{"compound": "GaGeCO6", "space_group": "P-1", "method": "r2SCAN+rVV10", "remark": "the magnetic order is undecided", "largest atomic moment [μB]": 0.57, "magnetisation [T]": 0.05, "lead of parallel spins over the best other order [meV per magnetic atom]": 0.0}
{"compound": "Mn3Zn2Ge5", "space_group": "Cmcm", "method": "r2SCAN", "largest atomic moment [μB]": 3.66, "magnetisation [T]": 0.00, "size of the spin polarisation at Fermi level [%]": 0.00, "lead of parallel spins over the best other order [meV per magnetic atom]": -52}